Calculated properties

- CsMg2Cd2As3 (Pmmm): DFT (PBEsol) (remark: without LO-TO splitting) highest zone-center phonon frequency 265 cm⁻¹
- SrMg2H6 (P-31m), -0.75% biaxial strain in the (11-20) plane: DFT-LDA (remark: without LO-TO splitting) highest zone-center phonon frequency 1357 cm⁻¹
- AsIn6Sb5 (Pmm2): DFT (PBEsol) (remark: without LO-TO splitting) highest zone-center phonon frequency 204 cm⁻¹
- BaThF6 (Fm-3m): DFT (PBEsol) (remark: without LO-TO splitting) highest zone-center phonon frequency 548 cm⁻¹
- AlClS (P21/m): PET-OMat-S+D3(BJ) (machine-learned potential) (remark: without LO-TO splitting) highest zone-center phonon frequency 586 cm⁻¹
- cobalt monoboride (Pnma), (010) in-plane biaxial strain of +1.5%: DFT (PBEsol) (remark: without LO-TO splitting) highest zone-center phonon frequency 744 cm⁻¹
- KLiMgSe2 (I-4m2): DFT (PBEsol) (remark: without LO-TO splitting) highest zone-center phonon frequency 379 cm⁻¹
- NbSb2Si2Zr (P4mm): HSE06 hybrid DFT (remark: without LO-TO splitting) highest zone-center phonon frequency 343 cm⁻¹
- GaIn3O8Zn2 (R-3m): r2SCAN meta-GGA (remark: without LO-TO splitting) highest zone-center phonon frequency 624 cm⁻¹
- BaGe3Pd (I4mm), external pressure of 2 GPa: optB88-vdW (remark: without LO-TO splitting) highest zone-center phonon frequency 190 cm⁻¹
- AlBi4Ga6P3 (R3m): PET-OMAD-S (machine-learned potential) (remark: without LO-TO splitting) highest zone-center phonon frequency 348 cm⁻¹
- YAl2 (P6/mmm), +2% biaxial strain in the (0001) plane: DFT (PBEsol) (remark: without LO-TO splitting) highest zone-center phonon frequency 335 cm⁻¹
- TiMoGeC3 (P3m1), -0.8% biaxial strain in the (0001) plane: PET-MAD-S 1.6 (machine-learned potential) (remark: without LO-TO splitting) highest zone-center phonon frequency 745 cm⁻¹
- Cu3Nb (P4/mmm): SG4 (remark: without LO-TO splitting) highest zone-center phonon frequency 256 cm⁻¹
- Hg3MgS4 (P-43m): DFT (PBEsol) (remark: without LO-TO splitting) highest zone-center phonon frequency 327 cm⁻¹
- MgPbSSe (R3m): DFT (PBEsol) (remark: without LO-TO splitting) highest zone-center phonon frequency 231 cm⁻¹
- NiSn (P63/mmc), keeping the IrSn lattice: BEEF-vdW (remark: without LO-TO splitting) highest zone-center phonon frequency 153 cm⁻¹
- H3LiNi (Pm-3m): PET-OMat-S (machine-learned potential) (remark: without LO-TO splitting) highest zone-center phonon frequency 1729 cm⁻¹
- CaNaP (P4/nmm): DFT-LDA (remark: without LO-TO splitting) highest zone-center phonon frequency 276 cm⁻¹
- wolframite-type scandium tantalate (P2/c), (010) in-plane biaxial strain of +0.75%: SevenNet-0 (machine-learned potential) (remark: without LO-TO splitting) highest zone-center phonon frequency 779 cm⁻¹
- Fr2CdTe2 (Ibam), on the lattice of Fr2ZnTe2: r2SCAN meta-GGA (remark: without LO-TO splitting) highest zone-center phonon frequency 160 cm⁻¹
- In3Al2P2As3 (R3m), +0.5% biaxial strain in the (0001) plane: PET-OMat-S+D3(BJ) (machine-learned potential) (remark: without LO-TO splitting) highest zone-center phonon frequency 435 cm⁻¹
- Cs2GeP2 (Ibam), (100) in-plane biaxial strain of -2.4%: PET-MAD-S 1.6 (machine-learned potential) (remark: without LO-TO splitting) highest zone-center phonon frequency 367 cm⁻¹
- CsCo2P2 (I4/mmm), -1.6% uniaxial strain along [001]: PET-OMat-S (machine-learned potential) (remark: without LO-TO splitting) highest zone-center phonon frequency 375 cm⁻¹
- La2MgSr (Fm-3m): DFT (PBEsol) (remark: without LO-TO splitting) highest zone-center phonon frequency 165 cm⁻¹
- MnNi5 (Cmmm), +2.25% shear strain between [100] and [010]: r2SCAN meta-GGA (remark: without LO-TO splitting) highest zone-center phonon frequency 289 cm⁻¹
- Pb3SnS4 (R-3m): DFT (PBEsol) (remark: without LO-TO splitting) highest zone-center phonon frequency 233 cm⁻¹
- LaPd2Y (P4/mmm): PET-OMat-S (machine-learned potential) (remark: without LO-TO splitting) highest zone-center phonon frequency 156 cm⁻¹
- CaMnO8Se2 (C2/m), keeping the CaMnS2O8 lattice: r2SCAN meta-GGA (remark: without LO-TO splitting) highest zone-center phonon frequency 961 cm⁻¹
- Hg2SeTe (P3m1), external pressure of 0.5 GPa: PET-MAD-S 1.6 (machine-learned potential) (remark: without LO-TO splitting) highest zone-center phonon frequency 174 cm⁻¹
- Au3F2S (Immm), uniaxial [100] strain of +2.4%, laterally clamped: HSE06+D3(BJ) (remark: without LO-TO splitting) highest zone-center phonon frequency 367 cm⁻¹
- Pt3S2 (R32): MACE-MPA-0 (machine-learned potential) (remark: without LO-TO splitting) highest zone-center phonon frequency 255 cm⁻¹